DFT results

We ran RPBE on rescaled PBEsol geometries on gold as a solute on the (0001) face of hexagonal Ru (P6_3/mmc) (unreconstructed, B-type step (close-packed, triangular microfacet) on the vicinal (01-19) surface, mean terrace width 10.5 Å, alternating A and B steps, one Au per 8.1 Å of step edge) (remark: not checked against measurements; a single point with large forces left, so relaxing it would change the energy) and found that its E_terrace − E_step (total energies at the most stable site of each kind, positive if the step is preferred) is 0.20 eV, its change in step formation energy per unit length when Au moves from a terrace site to a step site is -24 meV/Å, its log10 of the step-to-terrace site occupancy ratio (most stable site of each, dilute Boltzmann estimate at 25 °C) is 3.4, its log10 of the step-to-terrace site occupancy ratio (most stable site of each, dilute Boltzmann estimate at 200 °C) is 2.1 and its log10 of the step-to-terrace site occupancy ratio (most stable site of each, dilute Boltzmann estimate at 400 °C) is 1.5.

We ran GGA-PBEsol on silver as a solute on the (111) face of cubic Ni (Fm-3m) (close-packed B step (triangular riser) of the non-reconstructed (332) vicinal face, 11.3 Å terrace width, Ag line density 1 per 7.3 Å of step) (remark: not checked against measurements) and found that its E_terrace − E_step (total energies at the most stable site of each kind, positive if the step is preferred) is 0.38 eV, its change in step formation energy per unit length when Ag moves from a terrace site to a step site is -52 meV/Å, its log10 of the step-to-terrace site occupancy ratio (most stable site of each, dilute Boltzmann estimate at 25 °C) is 6.5, its log10 of the step-to-terrace site occupancy ratio (most stable site of each, dilute Boltzmann estimate at 200 °C) is 4.1 and its log10 of the step-to-terrace site occupancy ratio (most stable site of each, dilute Boltzmann estimate at 400 °C) is 2.9.

When the C adatom on the (110) surface of cubic Mo (Im-3m) (non-reconstructed (5 4 -1) slab, steps ∥ [1-11], 11.5 Å terraces, 8.1 Å of step per C atom) is calculated with r2SCAN+rVV10 on rescaled PBEsol geometries (remark: not checked against measurements), the E_terrace − E_step (total energies at the most stable site of each kind, positive if the step is preferred) is -0.07 eV, the change in step formation energy per unit length when C moves from a terrace site to a step site is 9 meV/Å, the log10 of the step-to-terrace site occupancy ratio (most stable site of each, dilute Boltzmann estimate at 25 °C) is -1.3, the log10 of the step-to-terrace site occupancy ratio (most stable site of each, dilute Boltzmann estimate at 200 °C) is -0.8 and the log10 of the step-to-terrace site occupancy ratio (most stable site of each, dilute Boltzmann estimate at 400 °C) is -0.6.

We ran r2SCAN+rVV10 on rescaled PBEsol geometries on silicon as a solute on the (111) face of cubic Cu (Fm-3m) (close-packed A step (square microfacet), unreconstructed vicinal (557) surface, terrace width 12.4 Å, one Si per 7.6 Å of step length) (remark: not checked against measurements; sensitive to the k-mesh; the binding is too near zero to tell its sign) and found that its E_terrace − E_step (total energies at the most stable site of each kind, positive if the step is preferred) is 0.02 eV, its change in step formation energy per unit length when Si moves from a terrace site to a step site is -3 meV/Å, its log10 of the step-to-terrace site occupancy ratio (most stable site of each, dilute Boltzmann estimate at 25 °C) is 0.3, its log10 of the step-to-terrace site occupancy ratio (most stable site of each, dilute Boltzmann estimate at 200 °C) is 0.2 and its log10 of the step-to-terrace site occupancy ratio (most stable site of each, dilute Boltzmann estimate at 400 °C) is 0.1.

We ran GGA-PBEsol on silver as a solute on the (111) face of cubic Pt (Fm-3m) (close-packed B step (triangular riser) of the non-reconstructed (332) vicinal face, 12.8 Å terrace width, Ag line density 1 per 8.3 Å of step) (remark: not checked against measurements) and found that its E_terrace − E_step (total energies at the most stable site of each kind, positive if the step is preferred) is 0.31 eV, its change in step formation energy per unit length when Ag moves from a terrace site to a step site is -37 meV/Å, its log10 of the step-to-terrace site occupancy ratio (most stable site of each, dilute Boltzmann estimate at 25 °C) is 5.2, its log10 of the step-to-terrace site occupancy ratio (most stable site of each, dilute Boltzmann estimate at 200 °C) is 3.3 and its log10 of the step-to-terrace site occupancy ratio (most stable site of each, dilute Boltzmann estimate at 400 °C) is 2.3.

When cadmium as a solute on the (111) face of cubic Pd (Fm-3m) (close-packed B step (triangular riser) of the non-reconstructed (332) vicinal face, 12.7 Å terrace width, Cd line density 1 per 8.2 Å of step) is calculated with GGA-PBEsol (remark: not checked against measurements), the E_terrace − E_step (total energies at the most stable site of each kind, positive if the step is preferred) is 0.20 eV, the change in step formation energy per unit length when Cd moves from a terrace site to a step site is -24 meV/Å, the log10 of the step-to-terrace site occupancy ratio (most stable site of each, dilute Boltzmann estimate at 25 °C) is 3.3, the log10 of the step-to-terrace site occupancy ratio (most stable site of each, dilute Boltzmann estimate at 200 °C) is 2.1 and the log10 of the step-to-terrace site occupancy ratio (most stable site of each, dilute Boltzmann estimate at 400 °C) is 1.5.

When nickel as a solute on the (111) face of cubic Rh (Fm-3m) (close-packed B step (triangular riser) of the non-reconstructed (332) vicinal face, 12.3 Å terrace width, Ni line density 1 per 8.0 Å of step) is calculated with LDA on rescaled PBEsol geometries (remark: not checked against measurements), the E_terrace − E_step (total energies at the most stable site of each kind, positive if the step is preferred) is 0.18 eV, the change in step formation energy per unit length when Ni moves from a terrace site to a step site is -22 meV/Å, the log10 of the step-to-terrace site occupancy ratio (most stable site of each, dilute Boltzmann estimate at 25 °C) is 3.0, the log10 of the step-to-terrace site occupancy ratio (most stable site of each, dilute Boltzmann estimate at 200 °C) is 1.9 and the log10 of the step-to-terrace site occupancy ratio (most stable site of each, dilute Boltzmann estimate at 400 °C) is 1.3.